- Sr4Nb3O10 [I4/mmm], Ba substituting for Sr (9-fold site), 1 in 8: r2SCAN meta-GGA (remark: doubtful: the cell, or its vacuum, may be too small for this result) average nearest-neighbor distance at the 9-coordinate dopant site 2.796 Å